Computed values

Formula; Symmetry; System; Theory; Result
CuIn2Bi2; C2/c; Mg substitutional on In (Mg_In), site fraction 1/12; HSE; DOS near E_F (about ±0.4 eV) 0.334 states/eV per atom
Ti3NbAl2N2; P3m1; -; N12; DOS near E_F (about ±0.4 eV) 0.459 states/eV per atom
Hf2VGe2; P4/mbm; -; LAK; DOS near E_F (about ±0.4 eV) 0.524 states/eV per atom
La4Ni3O8; I4/mmm; Li substitutional on Ni (Li_Ni) (site 1 of 2), site fraction 1/6; vdW-DF; "DOS near E_F (about ±0.4 eV) 0.176 states/eV per atom; spin polarization ratio near the Fermi energy -25.68 %; net spin magnetic moment per cell 1.702 Bohr magnetons; maximum local spin moment 0.410 Bohr magnetons"